DFT results

According to HSE06, an O vacancy near the interface of monoclinic-phase HfO2(001) on an amorphous SiO2 layer (0.5 Å into the monoclinic HfO2 from interface 2, at a site bonded to 2 Hf + 1 Si) (remark: one site in one model; includes a wider rearrangement of the stack; this method missed its lab check) has a (+1/0) charge transition level above the VBM of amorphous SiO2 of 3.95 eV and a trap level (+1/0) below EC of a-SiO2 of 3.52 eV.
At the HSE06 level, a C vacancy near the interface of SiO2 on the polar faces of 4H-SiC (3.8 Å into the 4H-SiC from interface 1, the Si face, (0001), of 4H-SiC against SiO2, at a site bonded to 4 Si) (remark: one site in one model; this method missed its lab check) shows a (+1/0) charge transition level above the VBM of amorphous SiO2 of 3.72 eV, a trap level (+1/0) below EC of a-SiO2 of 3.76 eV, a 0/-1 CTL referenced to the 4H-SiC VBM of 2.58 eV, a depth of the 0/-1 charge transition level below the conduction band edge of 4H-SiC of 0.55 eV, a (0/-1) charge transition level above the VBM of amorphous SiO2 of 4.71 eV and a trap level (0/-1) below EC of a-SiO2 of 2.76 eV.